DFT results

With r2SCAN, we obtain for Nb3Al4O14 in No. 2 a shear modulus of 103 GPa and a Young's modulus E of 266 GPa. With r2SCAN, we obtain for MgCu8Ca7N8 in No. 119 a shear modulus of 53 GPa and a Young's modulus E of 135 GPa. Calculations on ReBr3 in P21/m with r²SCAN+rVV10 yield a shear modulus of 9 GPa and a Young's modulus E of 22 GPa. Calculations on SnLi2O3 in No. 151 with r2SCAN yield a shear modulus of 80 GPa and a Young's modulus E of 198 GPa.